Relaxed structures from a DFT study of I2 adsorbed on Al-terminated D023-ZrAl3(110)

They can include metastable forms and reference structures, such as a clean host or a free molecule. Learned potentials proposed many of the starting structures, and made any amorphous part.

A slab (Al66I2Zr18), relaxed in rev-vdW-DF2 with the first 48 atoms held:
86
Lattice="12.1265 0 0 -0.2084 12.1247 0 0 0 27.5" pbc="T T F"
Al 6.063 0 6
Al 0.993 1.01 6
Al 8.05 2.021 6
Al 2.979 3.031 6
Al 10.036 4.042 6
Al 4.966 5.052 6
Al -0.104 6.062 6
Al 6.952 7.073 6
Al 1.882 8.083 6
Al 8.938 9.094 6
Al 3.869 10.104 6
Al 10.925 11.114 6
Al 3.529 0.505 7.417
Zr 10.662 1.439 7.417
Zr 5.437 2.602 7.417
Al 0.444 3.537 7.417
Al 7.502 4.546 7.417
Zr 2.508 5.481 7.417
Zr 9.41 6.644 7.417
Al 4.416 7.579 7.417
Al 11.474 8.588 7.417
Zr 6.481 9.523 7.417
Zr 1.256 10.685 7.417
Al 8.389 11.62 7.417
Al 6.063 0 8.834
Al 0.993 1.01 8.834
Al 8.05 2.021 8.834
Al 2.979 3.031 8.834
Al 10.036 4.042 8.834
Al 4.966 5.052 8.834
Al -0.104 6.062 8.834
Al 6.952 7.073 8.834
Al 1.882 8.083 8.834
Al 8.938 9.094 8.834
Al 3.869 10.104 8.834
Al 10.925 11.114 8.834
Zr 3.451 0.581 10.25
Al 10.584 1.516 10.25
Al 5.515 2.525 10.25
Zr 0.522 3.46 10.25
Zr 7.423 4.623 10.25
Al 2.43 5.558 10.25
Al 9.488 6.567 10.25
Zr 4.495 7.502 10.25
Zr 11.396 8.665 10.25
Al 6.403 9.599 10.25
Al 1.334 10.608 10.25
Zr 8.467 11.543 10.25
Al 6.074 0.003 11.592
Al 8.057 2.044 11.585
Al 10.016 4.03 11.585
Al 12.019 6.047 11.592
Al 1.882 8.082 11.582
Al 3.869 10.105 11.587
Al 0.987 1.022 11.7
Al 2.96 3.023 11.695
Al 4.984 5.067 11.724
Al 6.94 7.056 11.72
Al 8.952 9.115 11.719
Al 10.908 11.114 11.73
Zr 5.426 2.591 13.034
Zr 2.516 5.494 13.044
Zr 9.423 6.654 13.044
Zr 6.467 9.517 13.047
Zr 1.264 10.673 13.042
Zr 10.641 1.458 13.105
Al 3.428 0.596 13.363
Al 0.553 3.458 13.361
Al 7.489 4.56 13.357
Al 4.487 7.512 13.423
Al 11.418 8.647 13.39
Al 8.439 11.538 13.403
Al 7.904 1.925 14.235
Al 10.145 4.178 14.239
Al -0.06 6.104 14.242
Al 1.892 8.091 14.23
Al 3.857 10.106 14.239
Al 5.791 12.091 14.24
Al 5.019 5.06 14.545
Al 6.955 7.03 14.536
Al 8.951 9.098 14.537
Al 10.913 11.059 14.531
Al 0.956 0.929 14.571
Al 3.049 3.1 14.584
I 9.695 2.37 16.314
I 1.922 2.045 16.898

A slab (Al66I2Zr18), relaxed in rev-vdW-DF2 with the first 48 atoms held:
86
Lattice="12.1265 0 0 -0.2084 12.1247 0 0 0 27.5" pbc="T T F"
Al 6.063 0 6
Al 0.993 1.01 6
Al 8.05 2.021 6
Al 2.979 3.031 6
Al 10.036 4.042 6
Al 4.966 5.052 6
Al -0.104 6.062 6
Al 6.952 7.073 6
Al 1.882 8.083 6
Al 8.938 9.094 6
Al 3.869 10.104 6
Al 10.925 11.114 6
Al 3.529 0.505 7.417
Zr 10.662 1.439 7.417
Zr 5.437 2.602 7.417
Al 0.444 3.537 7.417
Al 7.502 4.546 7.417
Zr 2.508 5.481 7.417
Zr 9.41 6.644 7.417
Al 4.416 7.579 7.417
Al 11.474 8.588 7.417
Zr 6.481 9.523 7.417
Zr 1.256 10.685 7.417
Al 8.389 11.62 7.417
Al 6.063 0 8.834
Al 0.993 1.01 8.834
Al 8.05 2.021 8.834
Al 2.979 3.031 8.834
Al 10.036 4.042 8.834
Al 4.966 5.052 8.834
Al -0.104 6.062 8.834
Al 6.952 7.073 8.834
Al 1.882 8.083 8.834
Al 8.938 9.094 8.834
Al 3.869 10.104 8.834
Al 10.925 11.114 8.834
Zr 3.451 0.581 10.25
Al 10.584 1.516 10.25
Al 5.515 2.525 10.25
Zr 0.522 3.46 10.25
Zr 7.423 4.623 10.25
Al 2.43 5.558 10.25
Al 9.488 6.567 10.25
Zr 4.495 7.502 10.25
Zr 11.396 8.665 10.25
Al 6.403 9.599 10.25
Al 1.334 10.608 10.25
Zr 8.467 11.543 10.25
Al 6.078 0.008 11.594
Al 8.042 2.006 11.594
Al 10.029 4.04 11.588
Al -0.104 6.063 11.585
Al 1.881 8.083 11.585
Al 3.87 10.111 11.588
Al 1.012 1.024 11.72
Al 2.976 3.017 11.72
Al 4.98 5.056 11.72
Al 6.939 7.054 11.72
Al 8.95 9.11 11.718
Al 10.909 11.102 11.718
Zr 10.667 1.451 13.042
Zr 2.503 5.486 13.05
Zr 9.42 6.65 13.047
Zr 6.47 9.518 13.043
Zr 1.25 10.675 13.047
Zr 5.457 2.582 13.077
Al 3.454 0.557 13.406
Al 0.516 3.473 13.416
Al 7.447 4.62 13.406
Al 4.482 7.508 13.416
Al 11.399 8.661 13.44
Al 8.417 11.593 13.367
Al 10.073 4.072 14.24
Al -0.099 6.069 14.237
Al 1.876 8.078 14.237
Al 3.839 10.067 14.24
Al 8.155 2.097 14.261
Al 5.781 12.019 14.261
Al 1 1.017 14.543
Al 2.962 3.021 14.534
Al 4.976 5.069 14.534
Al 6.946 7.066 14.543
Al 8.932 9.132 14.545
Al 10.886 11.12 14.545
I 6.482 1.579 16.408
I 6.82 1.285 19.466

A slab (Al66I2Zr18), relaxed in rev-vdW-DF2 with the first 48 atoms held:
86
Lattice="12.1265 0 0 -0.2084 12.1247 0 0 0 27.5" pbc="T T F"
Al 6.063 0 6
Al 0.993 1.01 6
Al 8.05 2.021 6
Al 2.979 3.031 6
Al 10.036 4.042 6
Al 4.966 5.052 6
Al -0.104 6.062 6
Al 6.952 7.073 6
Al 1.882 8.083 6
Al 8.938 9.094 6
Al 3.869 10.104 6
Al 10.925 11.114 6
Al 3.529 0.505 7.417
Zr 10.662 1.439 7.417
Zr 5.437 2.602 7.417
Al 0.444 3.537 7.417
Al 7.502 4.546 7.417
Zr 2.508 5.481 7.417
Zr 9.41 6.644 7.417
Al 4.416 7.579 7.417
Al 11.474 8.588 7.417
Zr 6.481 9.523 7.417
Zr 1.256 10.685 7.417
Al 8.389 11.62 7.417
Al 6.063 0 8.834
Al 0.993 1.01 8.834
Al 8.05 2.021 8.834
Al 2.979 3.031 8.834
Al 10.036 4.042 8.834
Al 4.966 5.052 8.834
Al -0.104 6.062 8.834
Al 6.952 7.073 8.834
Al 1.882 8.083 8.834
Al 8.938 9.094 8.834
Al 3.869 10.104 8.834
Al 10.925 11.114 8.834
Zr 3.451 0.581 10.25
Al 10.584 1.516 10.25
Al 5.515 2.525 10.25
Zr 0.522 3.46 10.25
Zr 7.423 4.623 10.25
Al 2.43 5.558 10.25
Al 9.488 6.567 10.25
Zr 4.495 7.502 10.25
Zr 11.396 8.665 10.25
Al 6.403 9.599 10.25
Al 1.334 10.608 10.25
Zr 8.467 11.543 10.25
Al 6.07 0.001 11.588
Al 8.058 2.036 11.594
Al 10.021 4.034 11.594
Al 12.021 6.056 11.588
Al 1.883 8.083 11.585
Al 3.868 10.103 11.585
Al 0.997 1.025 11.72
Al 2.96 3.017 11.72
Al 4.982 5.064 11.718
Al 6.94 7.056 11.718
Al 8.952 9.113 11.72
Al 10.91 11.11 11.72
Zr 5.432 2.591 13.042
Zr 2.514 5.491 13.047
Zr 9.421 6.648 13.043
Zr 6.471 9.516 13.047
Zr 1.26 10.68 13.05
Zr 10.642 1.46 13.077
Al 3.457 0.568 13.415
Al 0.519 3.484 13.406
Al 7.474 4.573 13.367
Al 4.491 7.505 13.44
Al 11.409 8.658 13.416
Al 8.443 11.546 13.406
Al -0.075 6.099 14.24
Al 1.888 8.088 14.237
Al 3.863 10.097 14.237
Al 5.817 12.094 14.24
Al 7.943 1.944 14.261
Al 10.109 4.146 14.262
Al 1.01 1.021 14.534
Al 2.973 3.024 14.544
Al 5.004 5.046 14.545
Al 6.959 7.034 14.545
Al 8.945 9.101 14.544
Al 10.915 11.097 14.534
I 9.609 2.45 16.407
I 9.214 2.621 19.468

A slab (Al66I2Zr18), relaxed in rev-vdW-DF2 with the first 48 atoms held:
86
Lattice="12.1265 0 0 -0.2084 12.1247 0 0 0 27.5" pbc="T T F"
Al 6.063 0 6
Al 0.993 1.01 6
Al 8.05 2.021 6
Al 2.979 3.031 6
Al 10.036 4.042 6
Al 4.966 5.052 6
Al -0.104 6.062 6
Al 6.952 7.073 6
Al 1.882 8.083 6
Al 8.938 9.094 6
Al 3.869 10.104 6
Al 10.925 11.114 6
Al 3.529 0.505 7.417
Zr 10.662 1.439 7.417
Zr 5.437 2.602 7.417
Al 0.444 3.537 7.417
Al 7.502 4.546 7.417
Zr 2.508 5.481 7.417
Zr 9.41 6.644 7.417
Al 4.416 7.579 7.417
Al 11.474 8.588 7.417
Zr 6.481 9.523 7.417
Zr 1.256 10.685 7.417
Al 8.389 11.62 7.417
Al 6.063 0 8.834
Al 0.993 1.01 8.834
Al 8.05 2.021 8.834
Al 2.979 3.031 8.834
Al 10.036 4.042 8.834
Al 4.966 5.052 8.834
Al -0.104 6.062 8.834
Al 6.952 7.073 8.834
Al 1.882 8.083 8.834
Al 8.938 9.094 8.834
Al 3.869 10.104 8.834
Al 10.925 11.114 8.834
Zr 3.451 0.581 10.25
Al 10.584 1.516 10.25
Al 5.515 2.525 10.25
Zr 0.522 3.46 10.25
Zr 7.423 4.623 10.25
Al 2.43 5.558 10.25
Al 9.488 6.567 10.25
Zr 4.495 7.502 10.25
Zr 11.396 8.665 10.25
Al 6.403 9.599 10.25
Al 1.334 10.608 10.25
Zr 8.467 11.543 10.25
Al 6.07 0.001 11.588
Al 8.058 2.036 11.594
Al 10.021 4.034 11.595
Al 12.021 6.056 11.588
Al 1.883 8.083 11.585
Al 3.868 10.103 11.585
Al 0.997 1.025 11.72
Al 2.96 3.017 11.719
Al 4.982 5.064 11.718
Al 6.94 7.056 11.718
Al 8.952 9.113 11.72
Al 10.91 11.11 11.72
Zr 5.432 2.591 13.042
Zr 2.514 5.491 13.047
Zr 9.421 6.648 13.043
Zr 6.471 9.516 13.047
Zr 1.261 10.68 13.05
Zr 10.642 1.46 13.077
Al 3.457 0.568 13.415
Al 0.519 3.484 13.406
Al 7.474 4.573 13.367
Al 4.491 7.505 13.44
Al 11.409 8.658 13.416
Al 8.443 11.546 13.407
Al -0.075 6.099 14.24
Al 1.889 8.088 14.237
Al 3.863 10.097 14.237
Al 5.818 12.094 14.24
Al 7.943 1.945 14.261
Al 10.11 4.146 14.262
Al 1.01 1.02 14.534
Al 2.973 3.024 14.543
Al 5.004 5.046 14.545
Al 6.959 7.034 14.545
Al 8.945 9.1 14.543
Al 10.915 11.097 14.534
I 9.611 2.454 16.408
I 9.22 2.664 19.467
